Calculated properties

Within PET-MAD-S 1.6 (machine-learned potential), hexagonal Ru7B3 (space group P6_3mc) (-2% biaxial strain in the (10-10) plane) is found to have a total energy per atom referenced to zero strain of 12.15 meV/atom and a mean in-plane stress σ∥ (positive = tensile) of -8.835 GPa.
Within PBEsol, hexagonal YSi2 (yttrium disilicide) (space group P6/mmm) (+3% biaxial strain in the (0001) plane) is found to have a (0001) out-of-plane strain of -2.106 %.